First-principles data

crystal  space group  theory  calculated least direct gap [eV]
MgHfN2  Pnma  DFT-HSE06  1.04